Formula	Case	Functional	Ge-Cl distance at the transition state (a bond that the reaction forms) [Å]	Ge-H distance at the transition state (a bond that the reaction forms) [Å]	Scissile Cl–H bond length in the transition structure [Å]	TS bond distance of the Ge–Ge bond cleaved in the reaction [Å]	TS imag. freq. (lower limit) [1/cm]
Ge(100)(2×1) with two H atoms per dimer (one on each Ge)	etch step (*Ge)2(*GeH)GeH + HCl(g) → (*Ge)2GeHCl + *GeH2 (HCl breaking the Ge-Ge dimer bond), supercell cross-section 1.28 nm²	r2SCAN+rVV10	3.22	1.78	1.96	3.09	628